solid Hf(C5H5)2(CH3Se)2 (CH3Se has SMILES C[Se-]), molecular crystal, space group P41212, 4 formula units per primitive cell
functional: rev-vdW-DF2
density: 2.517 g/cm³
lattice constant a: 9.494 Å
lattice constant c: 14.544 Å
lowest optical phonon wavenumber at Γ: 14 cm-1

polar orthorhombic ZrO2 (space group 29) with cation-site Ga at 6.25% and compensating O vacancies on 1.56% of the O sublattice, (001) growth plane, -1% biaxial strain, disorder represented by a single quasi-random Zr30Ga2O63 supercell
functional: r2SCAN+rVV10
density: 6.059 g/cm³
effective polar phonon frequency: 287 cm-1

tetragonal (P42/nmc) Hf0.5Zr0.5O2 doped with 6.25 at.% C (cation basis), fully relaxed Hf15Zr15C2O64 supercell, one special quasi-random structure
functional: r2SCAN+rVV10
remark: the tetragonal cell is distorted, and is tetragonal only on average
density: 7.896 g/cm³
effective polar phonon frequency: 269 cm-1

tetragonal (P42/nmc) ZrO2 doped with 37.5 at.% Sn (cation basis), fully relaxed Zr20Sn12O64 supercell, one special quasi-random structure
functional: r2SCAN+rVV10
density: 6.446 g/cm³
effective polar phonon frequency: 184 cm-1

Zn-doped wurtzite AlN with 18.8% cation substitution and compensating N vacancies on 6.25% of N sites, fully relaxed Al39Zn9N45 supercell, one special quasi-random structure
functional: r2SCAN+rVV10
density: 3.635 g/cm³
effective polar phonon frequency (perpendicular to c): 643 cm-1
effective polar phonon frequency (along c): 571 cm-1

monoclinic (P21/c) Hf0.5Zr0.5O2 with Y on 12.5% of the cation sites and compensating vacancies on 3.12% of the O sites, stress-free, one quasi-random Hf14Zr14Y4O62 cell
functional: r2SCAN+rVV10
density: 7.529 g/cm³
effective polar phonon frequency: 338 cm-1

monoclinic P21/c ZrO2 doped with 3.12% Sn on the cation sites, fully relaxed Zr31SnO64 supercell, one special quasi-random structure
functional: r2SCAN+rVV10
density: 5.883 g/cm³
effective polar phonon frequency: 349 cm-1

wurtzite AlN with 8.33% Zn and 8.33% Zr on the cation sublattice, (0001) growth plane, -3% biaxial strain, disorder represented by a single quasi-random Al40Zn4Zr4N48 supercell
functional: r2SCAN+rVV10
density: 3.942 g/cm³
effective polar phonon frequency (perpendicular to c): 661 cm-1
effective polar phonon frequency (along c): 572 cm-1